First-principles data

formula, system, theory, remark, result
"O-O dimer formed by self-trapped holes (peroxide, defect charge +2) in an amorphous oxide with cation ratio In:Ga:Zn = 4:2:3", "EF at the conduction band minimum, pristine-film reference, on atoms within a few Å of an O site with states at the VBM (original first shell: 2 Zn at 1.93 and 2.02 Å, 1 In at 2.06 Å)", DFT-HSE06, "a learned potential made the glass; not checked against measurements, and a related check on crystals missed; one site in one model", formation energy of the defect in the +2 charge state 2.86 eV
self-trapped holes (a peroxide at charge +2) in amorphous In-Zn oxide (In:Zn = 1:5), "mean over sites at the top of the valence band, Fermi level at the conduction band minimum, against the perfect film", DFT-HSE06, "a learned potential made the glass; not checked against measurements, and a related check on crystals missed", formation energy of the defect in the +2 charge state 2.80 eV
CH2CHC(C)O adsorbed on Mo(321), -, RPBE//rev-vdW-DF2, the same calculation in rev-vdW-DF2 missed its lab check, "energy of formation from CH₄(g), H₂O(g) and H₂(g) 3.85 eV"
interstitial-type H defect near the boundary of non-crystalline HfO₂ on non-crystalline InGa₃Zn₂O₈, "distance to interface 2 = 0.9 Å, in a-InGa₃Zn₂O₈, CN(O) = 1 at q = +1, CN(Hf) = 1 and CN(Zn) = 2 at q = -1, EF - E_VBM(a-InGa₃Zn₂O₈) = 0, μ referenced to H₂ molecules", DFT-r2SCAN, one site in one model; not checked against measurements, "formation energy, charge state +1 -2.07 eV; formation energy, charge state -1 3.10 eV"
CH₃CO* on Pt(111), -, rev-vdW-DF2, this method missed its lab check, "energy of formation from CH₄(g), H₂O(g) and H₂(g) 1.54 eV"
substitutional N at the O site in low-density amorphous InGaZnO₄ (ρ = 4.75 g/cm³), "Fermi level at the conduction band edge, reference states ½N₂ and ½O₂, oxygen site with original nearest neighbors Ga (1.80 Å) and Zn (1.91, 2.10 Å)", HSE06 (relaxed in HSE06), "a learned potential made the glass; not checked against measurements, and a related check on crystals missed; one site in one model", formation energy of the defect in the +1 charge state 5.90 eV; formation energy of the defect in the 0 charge state 4.45 eV; formation energy of the defect in the -1 charge state 3.89 eV
Mo(cyclo[CCHCHCHCHCH]) adsorbed on Mo/N-terminated β-Mo2N(001), -, optB88-vdW//rev-vdW-DF2, the same calculation in rev-vdW-DF2 missed its lab check, "formation energy with Mo(s), CH₄(g) and H₂(g) as reference states 6.49 eV"
Ni/Si-terminated NiSi(111) with adsorbed CH₂CCCHCHC, -, rev-vdW-DF2, this method missed its lab check, ΔEf [CH₄(g)/H₂(g) reference] 7.10 eV
Ir(C₂H₄) adsorbed on the Ir(111) surface precovered with 3.9 × 10^14 I atoms/cm², lateral cell area: 1.03 nm², rev-vdW-DF2, this method missed its lab check on clean surfaces, "formation energy with Ir(s), CH₄(g) and H₂(g) as reference states 2.17 eV; change in adsorption energy relative to the clean surface (positive = weaker binding) 0.06 eV"
fluorine substituting for oxygen in amorphous indium gallium zinc oxide (In:Ga:Zn = 10:1:1), "O site originally coordinated by three In at 2.09, 2.15 and 2.18 Å, Fermi level at the CBM, relative to ½F₂ and ½O₂", DD-PBE0, a learned potential made the glass; not checked against measurements; one site in one model, formation energy of the defect in the +1 charge state -1.13 eV
H_i in a-In-Ga-Zn-O (In:Ga:Zn = 1:1:2), "average over sites, Fermi energy at the conduction band bottom, with respect to ½H₂", DFT-HSE06, a learned potential made the glass; not checked against measurements, formation energy of the defect in the +1 charge state -0.73 eV; formation energy of the defect with charge -1 (non-hydride configurations excluded at charge -1) 0.99 eV
cyclo[CCH(O)CH₂CH₂CCHCH₂CH] surface species on rhodium (211), -, r2SCAN+rVV10//rev-vdW-DF2, the same calculation in rev-vdW-DF2 missed its lab check; the slab's lower magnetic state isn't used, "energy of formation from H₂O(g), CH₄(g) and H₂(g) 7.59 eV"
adsorbed H atom on Ru(101̄5) in the presence of preadsorbed ethylcyclopentadienyl (2.4 nm⁻²), lateral cell area: 1.69 nm², RPBE//rev-vdW-DF2, the same calculation in rev-vdW-DF2 missed its lab check on clean surfaces, ΔEf (vs. H₂(g)) -0.32 eV
interstitial O in amorphous In-Zn-O with an In/Zn atomic ratio of 1/2, "mean over 3 sites with 1 In + 3 Zn around the defect's anion, Fermi level at the conduction band minimum, against ½O2", DFT-HSE06, "a learned potential made the glass; not checked against measurements, and a related check on crystals missed", formation energy of the defect in the -2 charge state -0.78 eV
F_i in a-In-Ga-Zn-O (In:Ga:Zn = 1:3:2), "fluoride site at q = -1, F–Zn bond lengths 1.97, 2.03 and 2.15 Å, EF at the CBM, referenced to ½F₂", DFT-r2SCAN, a learned potential made the glass; not checked against measurements; one site in one model, formation energy of the defect in the -1 charge state -3.17 eV
CHNCH adsorbed on Si-terminated CoSi2(111), -, r2SCAN+rVV10//rev-vdW-DF2, the same calculation in rev-vdW-DF2 missed its lab check, "energy of formation from CH₄(g), NH₃(g) and H₂(g) 3.69 eV"
TaCp(CO)3 adsorbed on Si-terminated TaSi2(10-12), -, optB88-vdW//rev-vdW-DF2, the same calculation in rev-vdW-DF2 missed its lab check; the surface itself rearranges, "ΔE_form (ref. Ta(s), CH₄(g), H₂O(g), H₂(g)) 8.43 eV"
interstitial O in amorphous In-Zn oxide (In:Zn = 1:3), "at a site where it rests at charge 0 as a peroxide ion, with O bonded to Zn at 1.95 Å, In at 2.21 Å, and O bonded to Zn at 1.95 Å, Zn at 2.06 Å, Fermi level at the conduction band minimum, against ½O2", DFT-r2SCAN, "a learned potential made the glass; not checked against measurements, and a related check on crystals missed; a single hole may be bound too weakly; one site in one model; includes a lasting rearrangement of the glass", formation energy of the defect in the -1 charge state 0.67 eV
near-interfacial V_O in a stack of nitrided SiO₂ on the polar basal planes of 4H-SiC, "3.0 Å into the amorphous SiO2 from interface 1, the Si face, (0001), of 4H-SiC against nitrided SiO2, at a site bonded to 2 Si, Fermi level at the VBM of 4H-SiC, against O2 molecules", DFT-HSE06, one site in one model; not checked against measurements, "formation energy, charge state +1 4.06 eV; formation energy, charge state 0 4.51 eV"
Cl dopant at the O site of amorphous Ga-Zn-O with cation ratio Ga:Zn = 5:1, "O site originally coordinated by three Ga at 1.87, 1.93 and 1.95 Å, Fermi level at the CBM, relative to ½Cl₂ and ½O₂", DFT-HSE06, a learned potential made the glass; not checked against measurements; one site in one model; includes a lasting rearrangement of the glass, formation energy of the defect in the +1 charge state 3.29 eV; formation energy of the defect in the -1 charge state 3.33 eV
F dopant at the O site of amorphous In-Ga-O with cation ratio In:Ga = 1:2, "in place of an O atom that was bonded to Ga at 1.94 and 1.97 Å and In at 2.19 Å, Fermi level at the bottom of the conduction band, with 1/2 F₂ and 1/2 O₂ as references", DFT-HSE06, a learned potential made the glass; not checked against measurements; one site in one model, formation energy of the defect in the +1 charge state -1.26 eV
Ta((CH3)3CN) adsorbed on N-terminated ε-TaN(10-11), -, rev-vdW-DF2, this method missed its lab check, "ΔE_form (ref. Ta(s), CH₄(g), NH₃(g), H₂(g)) 1.92 eV"
interstitial O in amorphous In-Zn oxide (In:Zn = 1:1), "at a site where it rests at charge 0 as a peroxide ion, with O bonded to Zn at 1.98 Å, Zn at 2.10 Å, In at 2.62 Å, and O bonded to Zn at 2.03 Å, In at 2.11 Å, Fermi level at the conduction band minimum, against ½O2", HISS, "a learned potential made the glass; not checked against measurements, and a related check on crystals missed; one site in one model", formation energy of the defect in the 0 charge state 0.73 eV; formation energy of the defect in the -2 charge state -1.14 eV
Si/Ti-terminated Ti₅Si₃(0001) with adsorbed SiH₂N(CH₃)₂, -, optB88-vdW//rev-vdW-DF2, the same calculation in rev-vdW-DF2 missed its lab check; the program warned about an electronic state, "reaction energy of formation from gaseous CH₄, NH₃, SiH₄ and H₂ -1.23 eV"